Simulation summary

We ran r2SCAN on a Mo vacancy in a stack of amorphous Al2O3 between Mo(110) electrodes with 6.2 more O per nm² (4.4 Å inside the electrode from interface 1, at a site bonded to 14 Mo, 8.9×10¹³ per cm²) (remark: one site in one model) and found that its shortest distance across the vacancy, Mo-Mo is 2.61 Å.